At the DFT-HSE06 level, B₃P₂Sb (P3m1) (-0.5% isotropic strain within the (0001) plane) shows a computed band gap of 0.8 eV.

At the evGW@r2SCAN level, InGaS₂Se (Cmc2₁) (uniaxially strained by -0.75% along [010]) shows a computed band gap of 2.8 eV.